Calculated properties

r²SCAN+rVV10 run on P63/mmc Zr2InN(0001) on Fm-3m CaF2(111) finished: shortest interfacial contact distance = 2.13 Å, interface dipole = 1.16 eV